At the PBEsol level, Fe8InGaAl6 in Fmmm (spins ferromagnetic) shows a volume of 12.1 Å³ per atom.